{"formula": "α-cristobalite SiO2(101) surface with 4.9 Cl atoms per nm²", "case": "reaction MoCl5 → MoCl4* + Cl* (opening one of the surface's Si-O bonds), 1.63 nm² cell, gas at 10 Pa", "xc": "transition-state theory on HSE06-D3(BJ)//r²SCAN+rVV10", "remark": "r2SCAN+rVV10 missed its lab check on sticking probabilities; a lower path may exist; with estimated vibrations", "log k (base 10, k in s⁻¹) for the surface reaction from the adsorbed state at 250 °C": -19.9}
{"formula": "bare TiN(100) surface", "case": "reaction [C6H5N]H* + Y(MeCp)3 → [C6H5N]Y(MeCp)2* + MeCpH (Y(MeCp)3 = tris(methylcyclopentadienyl)yttrium) at a full inhibitor layer of aniline (bound by aniline → C6H6N* + ½ H2; 4.5 per nm²), 1.78 nm² cell, gas at 10 Pa", "xc": "transition-state theory on optB88-vdW//r²SCAN+rVV10", "remark": "not checked against measurements; from a constrained structure, not a true saddle; with estimated vibrations", "log k (base 10, k in s⁻¹) for the surface reaction from the adsorbed state at 250 °C": -39.2}
{"formula": "(0001)-oriented hexagonal La2O3 with a hydroxyl-terminated surface carrying 10.0 OH sites per nm²", "case": "reaction [C4H9S]* + HfCl4 → Cl* + [C4H9S]HfCl3 at a full inhibitor layer of butanethiol (bound by BuSH + OH* → C4H9S* + H2O; 5.8 per nm²), less one molecule per cell,, 1.20 nm² cell, gas at 10 Pa", "xc": "transition-state theory on ωB97M-V//r²SCAN+rVV10", "remark": "not checked against measurements; from a constrained structure, not a true saddle; other bonds change too; the slab has a lower form; the surface has many forms, and lower ones may exist; the true top may be higher; with estimated vibrations", "log k (base 10, k in s⁻¹) for the surface reaction from the adsorbed state at 250 °C": 2.6}
{"formula": "a-Si3N4 surface bearing 4.3 NH2 groups and 4.3 NH groups per nm²", "case": "reaction N-H* + Hf(NMe2)4 → N-Hf(NMe2)3* + HNMe2 (Hf(NMe2)4 = tetrakis(dimethylamido)hafnium) at a full inhibitor layer of (3-aminopropyl)triethoxysilane (bound by APTES → SiC9H22NO3* + H*; 1.7 per nm²), 1.16 nm² cell, gas at 10 Pa", "xc": "transition-state theory on rev-vdW-DF2//r²SCAN+rVV10", "remark": "not checked against measurements; an unconfirmed saddle; its edge-sharing tetrahedra may be unusually reactive; one patch of a glass that a learned potential made; the reference layer relaxed to a lower form; the slab has a lower form; with estimated vibrations", "log k (base 10, k in s⁻¹) for the surface reaction from the adsorbed state at 250 °C": 3.2}
{"formula": "clean Mo(110)", "case": "reaction MoCl5 → MoCl4* + Cl* at a full inhibitor layer of octylphosphonic acid (bound by OctPO3H2 → PC8H18O3* + ½ H2; 5.9 per nm²), 1.54 nm² cell, gas at 10 Pa", "xc": "transition-state theory on optB88-vdW//r²SCAN+rVV10", "remark": "not checked against measurements; from a constrained structure, not a true saddle; the adsorbed precursor is ionized, so this holds only at about one per cell; with estimated vibrations", "log k (base 10, k in s⁻¹) for the surface reaction from the adsorbed state at 400 °C": -52.8}
{"formula": "amorphous Al2O3 with 7.2×10¹⁴ OH/cm²", "case": "reaction [C2H5O]* + Mo(NtBu)2(NMe2)2 → NMe2* + [C2H5O]Mo(NtBu)2(NMe2) (Mo(NtBu)2(NMe2)2 = bis(tert-butylimido)bis(dimethylamido)molybdenum) at a full inhibitor layer of ethanol (bound by EtOH + OH* → C2H5O* + H2O; 5.4 per nm²), less one molecule per cell,, 1.11 nm² cell, gas at 10 Pa", "xc": "transition-state theory on HSE06-D3(BJ)//r²SCAN+rVV10", "remark": "not checked against measurements; crowded by its periodic images; from a constrained structure, not a true saddle; one patch of a glass that a learned potential made; the constraint may raise the top; the slab has a lower form; with estimated vibrations", "log k (base 10, k in s⁻¹) for the surface reaction from the adsorbed state at 250 °C": -9.4}
{"formula": "clean Co(0001)", "case": "reaction Hf(NMe2)4 → Hf(NMe2)3* + NMe2* (Hf(NMe2)4 = tetrakis(dimethylamido)hafnium) at a full inhibitor layer of butylphosphonic acid (bound by BuPO3H2 → PC4H10O3* + ½ H2; 5.4 per nm²), 1.47 nm² cell, gas at 10 Pa", "xc": "transition-state theory on optB88-vdW//r²SCAN+rVV10", "remark": "not checked against measurements; a surface atom is drawn up, over an unknown barrier; from a constrained structure, not a true saddle; the top may be a constrained point on the way into the layer; with estimated vibrations", "log k (base 10, k in s⁻¹) for the surface reaction from the adsorbed state at 250 °C": -38.6}
{"formula": "amorphous HfO2 with 6.7 OH per nm²", "case": "reaction O-H* + Hf(NMe2)4 → O-Hf(NMe2)3* + HNMe2 (Hf(NMe2)4 = tetrakis(dimethylamido)hafnium) at a full inhibitor layer of benzotriazole (bound by benzotriazole + OH* → C6H4N3* + H2O; 4.2 per nm²), less one molecule per cell,, 1.19 nm² cell, gas at 10 Pa", "xc": "transition-state theory on HSE06-D3(BJ)//r²SCAN+rVV10", "remark": "not checked against measurements; a lower path may exist; a surface atom is drawn up, over an unknown barrier; an unconfirmed saddle; one patch of a glass that a learned potential made; with estimated vibrations", "log k (base 10, k in s⁻¹) for the surface reaction from the adsorbed state at 250 °C": -14.8}
{"formula": "Si(100)-(2×1), with one NH2 and one H on each dimer, and every NH2 on the same side of the row", "case": "reaction Si-H* + HfCl4 → Si-HfCl3* + HCl, 1.18 nm² cell, gas at 10 Pa", "xc": "transition-state theory on rev-vdW-DF2//r²SCAN+rVV10", "remark": "this method missed its lab check on sticking probabilities; with estimated vibrations", "log k (base 10, k in s⁻¹) for the surface reaction from the adsorbed state at 250 °C": -4.7}
{"formula": "H-passivated 4H-SiC(0001) with one H atom per top-layer Si", "case": "reaction Si-H* + Ru(PhEt)(Et-chd) → Si-Ru(PhEt)(Et-chd·H)* (Ru(PhEt)(Et-chd) = (1-ethyl-1,4-cyclohexadiene)(ethylbenzene)ruthenium), 0.98 nm² cell, gas at 10 Pa", "xc": "transition-state theory on optB88-vdW//r²SCAN+rVV10", "remark": "r2SCAN+rVV10 missed its lab check on sticking probabilities; a lower path may exist; crowded by its periodic images; its electronic state is in doubt; on the hexagonally stacked one of this polytype's two terraces; the path was followed in a higher electronic state; the saddle may be that of another motion; with estimated vibrations", "log k (base 10, k in s⁻¹) for the surface reaction from the adsorbed state at 250 °C": -15.8}
{"formula": "disordered RuO2 layer on Ru(0001), with 3.8 OH per nm² (a model of ruthenium's native oxide)", "case": "reaction O-H* + HfCpCl3 → O-Hf(C5H5)Cl2* + HCl (HfCpCl3 = trichloro(cyclopentadienyl)hafnium), 1.57 nm² cell, gas at 10 Pa", "xc": "transition-state theory on rev-vdW-DF2//r²SCAN+rVV10", "remark": "this method missed its lab check on sticking probabilities; a higher saddle may lie on the way; a structure isn't fully relaxed; includes a change of the surface's moments; its electronic state is in doubt; one patch of a glass that a learned potential made; other bonds change too; with estimated vibrations", "log k (base 10, k in s⁻¹) for the surface reaction from the adsorbed state at 250 °C": 1.1}
{"formula": "Ge(100)-(2×1) with two H per dimer, one on each dimer atom", "case": "reaction Ge-H* + Hf(NMe2)4 → Ge-NMe2* + HfH(NMe2)3 (Hf(NMe2)4 = tetrakis(dimethylamido)hafnium), 1.28 nm² cell, gas at 10 Pa", "xc": "transition-state theory on optB88-vdW//r²SCAN+rVV10", "remark": "r2SCAN+rVV10 missed its lab check on sticking probabilities; a lower path may exist; with estimated vibrations", "log k (base 10, k in s⁻¹) for the surface reaction from the adsorbed state at 250 °C": 3.0}
{"formula": "clean Cu(111)", "case": "reaction HfCp2Me2 → HfC11H13* + CH3* (HfCp2Me2 = bis(cyclopentadienyl)dimethylhafnium) at a full inhibitor layer of butanethiol (bound by BuSH → C4H9S* + ½ H2; 6.1 per nm²), less one molecule per cell,, 1.48 nm² cell, gas at 10 Pa", "xc": "transition-state theory on rev-vdW-DF2//r²SCAN+rVV10", "remark": "not checked against measurements; a surface atom is drawn up, over an unknown barrier; from a constrained structure, not a true saddle; the inhibitors move aside, over an unknown barrier; with estimated vibrations", "log k (base 10, k in s⁻¹) for the surface reaction from the adsorbed state at 250 °C": -40.5}
{"formula": "Si0.5Ge0.5(100) with OH on the Si end and H on the Ge end of each dimer, placed on alternate sides of the row", "case": "reaction Ru(tmm)(CO)3 → Ru(tmm)(CO)2* + CO (Ru(tmm)(CO)3 = tricarbonyl(trimethylenemethane)ruthenium), 1.22 nm² cell, gas at 10 Pa", "xc": "transition-state theory on optB88-vdW//r²SCAN+rVV10", "remark": "r2SCAN+rVV10 missed its lab check on sticking probabilities; one random arrangement of the alloy; with estimated vibrations", "log k (base 10, k in s⁻¹) for the surface reaction from the adsorbed state at 250 °C": -2.9}
{"formula": "clean W(110)", "case": "reaction [C6H6N]* + Hf(MeCp)2Me(OMe) → Me* + [C6H6N]Hf(MeCp)2(OMe)* (Hf(MeCp)2Me(OMe) = methoxo(methyl)bis(methylcyclopentadienyl)hafnium) at a full inhibitor layer of aniline (bound by aniline → C6H6N* + ½ H2; 2.7 per nm²), 1.48 nm² cell, gas at 10 Pa", "xc": "transition-state theory on optB88-vdW//r²SCAN+rVV10", "remark": "not checked against measurements; an unconfirmed saddle; with estimated vibrations", "log k (base 10, k in s⁻¹) for the surface reaction from the adsorbed state at 250 °C": -3.1}
{"formula": "OH-terminated a-MoO3 (4.1 OH/nm²) as a model for molybdenum native oxide", "case": "reaction [C5H4N]H* + Ru(EtCp)2 → [C5H4N]Ru(EtCp)* + EtCpH (Ru(EtCp)2 = bis(ethylcyclopentadienyl)ruthenium) at a full inhibitor layer of pyridine (bound by pyridine → C5H4N* + H*; 2.0 per nm²), 1.46 nm² cell, gas at 10 Pa", "xc": "transition-state theory on rev-vdW-DF2//r²SCAN+rVV10", "remark": "not checked against measurements; a structure isn't fully relaxed; from a constrained structure, not a true saddle; its electronic state is in doubt; one patch of a glass that a learned potential made; with estimated vibrations", "log k (base 10, k in s⁻¹) for the surface reaction from the adsorbed state at 250 °C": -15.4}